DFT results

Compound; Space group; Case; Functional; Remark; Result
Zr5Rh4Cu intermetallic; P4/mmm, #123; -; r²SCAN; -; volume 18 Å³/atom
Li2HPS4; P1, #1; -; SG4; -; computed bandgap energy 2.6 eV
potassium indium telluride (KInTe2); I4/mcm, #140; (100) surface, 4.3 Å thick; r2SCAN+SOC; -; surface formation energy 0.2 J m-2
LaScNi2Sn2 intermetallic; P-3m1, #164; arsenic atom occupying a tin lattice site, 25% As-doped; GAM; -; density of electronic states g(E) within roughly 0.4 eV on either side of the Fermi level 0.751 states/eV per atom
yttrium manganese aluminum silicide (Y3MnAl3Si2); P-62m, #189; -; GGA-PBEsol; not the ground state; magnetization M 0.2 μB per atom
Mn3Co5Ni2; P4/mmm; -; PET-OMat-S (machine-learned potential); not the ground state; volume 11 Å³/atom
NbIr intermetallic; P4/mmm, #123; -; LDA; -; density of electronic states g(E) within roughly 0.4 eV on either side of the Fermi level 0.831 states/eV per atom
potassium silver antimonide (K3Ag3Sb2); R-3m, #166; -; SCAN; doubtful: it includes the strain energy of another functional's geometry; E_f -0.4 eV per atom
MgCd4SeTe4(010) surface; Cm, #8; 9.1 Å thick; LDA; doubtful: it includes the strain energy of another functional's geometry; surface formation energy 0.4 J m-2
Mo2V2S3Te5; P3m1; neutral V-on-Te antisite (site 5 of 5), 36-atom cell, from the pure elements; r2SCAN+rVV10; doubtful: it includes the strain energy of another functional's geometry; formation energy E_f 1.7 eV
Mg4Ag5Sn intermetallic; P4/mmm, #123; -; r2SCAN+D3(BJ)-ATM; -; volume 18 Å³/atom
rubidium magnesium antimonide (RbMg4Sb3); R-3m, #166; neutral rubidium self-interstitial, 32-atom host supercell, chemical potentials taken from the elemental phases; LDA; doubtful: it includes the strain energy of another functional's geometry; formation energy E_f 0.9 eV
ordered PbSe0.5Te0.5; Imma, #74; antimony atom occupying a tellurium lattice site (site 2 of 2), 12.5% Sb-doped; GGA-PBEsol; doubtful; "net μ_spin per cell 0.139 μB; largest single-site spin moment (m_max) 0.021 μB"
Ta2Nb5 intermetallic; R-3m, #166; -; r²SCAN; -; volume 18 Å³/atom
rubidium zinc iodide (RbZnI3); C2/m, #12; (001) surface, 11.7 Å thick; HSEsol; -; electron affinity 2.3 eV
Ca3Al4Sn2 intermetallic; P31m, #157; -; LDA; -; density of electronic states g(E) within roughly 0.4 eV on either side of the Fermi level 0.345 states/eV per atom